Calculations on delta′-Ti2N in I41/amd with linear response in r2SCAN yield an electron-phonon coupling λ of 0.34. Calculations on Zr3Sc2N4 in C2/m (spin-orbit: if heavy) with linear response in r2SCAN yield an electron-phonon coupling λ of 0.41. Calculations on NbRh7 in Fm-3m with linear response in PBEsol yield an electron-phonon coupling λ of 0.41.